Calculated properties

| Formula | Symmetry | Case | Method | Near-Fermi-level density of states (DOS, window half-width ≈ 0.2 eV) [states/eV per atom] | DOS spin polarization near EF [%] | Largest atomic spin magnetic moment [μB] |
|---|---|---|---|---|---|---|
| CsGaRe2O6 | P4/mmm | biaxial ε∥ = -3%, (001) plane | PBE | 0.529 | -34.78 | 0.241 |